{"compound": "NiAs-type NbS", "system": "pressurized to 7.5 GPa", "method": "DFT (r2SCAN)", "change in volume [%]": -3.670}
{"compound": "Co4NiCu3", "space_group": "R-3m", "system": "at 5 GPa", "method": "DFT (PBEsol)", "change in volume [%]": -2.299}
{"compound": "Ni3IrCa2P4", "space_group": "P-4m2", "system": "pressurized to 16 GPa", "method": "DFT (r2SCAN)", "change in volume [%]": -9.017}
{"compound": "Sr2Ca2SiGe", "space_group": "P-4m2", "system": "pressurized to 1.5 GPa", "method": "hybrid DFT (HSE06)", "change in volume [%]": -3.956}
{"compound": "C2H6Zn", "space_group": "P21/c", "system": "pressurized to 2 GPa", "method": "HSE06+D3", "change in volume [%]": -15.12}
{"compound": "Cu2MgF12", "space_group": "P-4m2", "system": "pressurized to 0.5 GPa", "method": "r2SCAN+D3(BJ)", "change in volume [%]": -1.533}
{"compound": "Pt3Ti2S3Se7", "space_group": "P3m1", "system": "pressurized to 4 GPa", "method": "r2SCAN+D3(BJ)", "change in volume [%]": -8.355}
{"compound": "SnIn7Ba2", "space_group": "P-4m2", "system": "pressurized to 1 GPa", "method": "DFT (r2SCAN)", "change in volume [%]": -2.307}
{"compound": "NbCo4Ti5", "space_group": "P4/mmm", "system": "at 6 GPa", "method": "DFT (r2SCAN)", "change in volume [%]": -3.550}
{"compound": "SnSi8C", "space_group": "R3m", "system": "pressurized to 9 GPa", "method": "DFT (r2SCAN)", "change in volume [%]": -8.117}
{"compound": "Ga3B2SbN3As3", "space_group": "P31m", "system": "pressurized to 1.5 GPa", "method": "DFT (r2SCAN)", "change in volume [%]": -1.412}
{"compound": "ReTiS4", "space_group": "P-3m1", "system": "pressurized to 2 GPa", "method": "rev-vdW-DF2", "change in volume [%]": -4.646}
{"compound": "In4Ga3As4Sb3", "space_group": "R3m", "system": "pressurized to 6 GPa", "method": "DFT (r2SCAN)", "change in volume [%]": -8.429}
{"compound": "Au3CuNi8", "space_group": "P-6m2", "system": "pressurized to 1.5 GPa", "method": "DFT (PBEsol)", "change in volume [%]": -0.756}
{"compound": "Co4WTi5", "space_group": "P4/mmm", "system": "pressurized to 10 GPa", "method": "DFT (r2SCAN)", "change in volume [%]": -4.627}
{"compound": "Ag8Ta", "space_group": "I4/mmm", "system": "pressurized to 2 GPa", "method": "DFT (r2SCAN)", "change in volume [%]": -1.696}
{"compound": "MoVSnS6", "space_group": "P3m1", "system": "pressurized to 3 GPa", "method": "rev-vdW-DF2", "change in volume [%]": -6.175}
{"compound": "Nb3Si5C8", "space_group": "P3m1", "system": "at 6 GPa", "method": "DFT (r2SCAN)", "change in volume [%]": -2.734}
{"compound": "crystalline borazine (BNH2)", "system": "pressurized to 2 GPa", "method": "r2SCAN+D3(BJ)", "change in volume [%]": -12.30}
{"compound": "AlLuZnSe4", "space_group": "I-4", "system": "pressurized to 1 GPa", "method": "DFT (PBEsol)", "change in volume [%]": -12.84}
{"compound": "ZnCd2S2Se", "space_group": "P3m1", "system": "pressurized to 1.5 GPa", "method": "DFT (PBEsol)", "change in volume [%]": -2.283}
{"compound": "Sn2Ta2S7Se", "space_group": "P3m1", "system": "pressurized to 2 GPa", "method": "r2SCAN+D3(BJ)", "change in volume [%]": -4.864}
{"compound": "Co3Fe4", "space_group": "I4/mmm", "system": "pressurized to 8 GPa", "method": "DFT (PBEsol)", "change in volume [%]": -3.379}
{"compound": "Fe4CoAl2", "space_group": "R-3m", "system": "at 6 GPa", "method": "DFT (PBEsol)", "change in volume [%]": -3.086}
{"compound": "TiCo6Si4", "space_group": "P-6m2", "system": "pressurized to 2 GPa", "method": "DFT (r2SCAN)", "change in volume [%]": -0.855}
{"compound": "ZnCdO2", "space_group": "I41/amd", "system": "pressurized to 5 GPa", "method": "DFT (r2SCAN)", "change in volume [%]": -2.833}
{"compound": "Mg2Ca6CN", "space_group": "P4/mmm", "system": "pressurized to 1 GPa", "method": "DFT (r2SCAN)", "change in volume [%]": -2.280}
{"compound": "GaAu4Ca2Ge3", "space_group": "P-4m2", "system": "pressurized to 8 GPa", "method": "DFT (r2SCAN)", "change in volume [%]": -7.448}
{"compound": "PbSb2O6", "space_group": "P-31m", "system": "pressurized to 2.5 GPa", "method": "DFT (r2SCAN)", "change in volume [%]": -2.466}
{"compound": "C6H12O6Re2S2", "space_group": "P-1", "system": "at 2 GPa", "method": "r2SCAN+rVV10", "remark": "doubtful", "change in volume [%]": -9.519}
{"compound": "PbNiLu", "space_group": "P63mc", "system": "pressurized to 8 GPa", "method": "DFT (r2SCAN)", "change in volume [%]": -7.745}
{"compound": "Ti4CoCu8Al3", "space_group": "P4/mmm", "system": "at 12 GPa", "method": "DFT (r2SCAN)", "change in volume [%]": -7.006}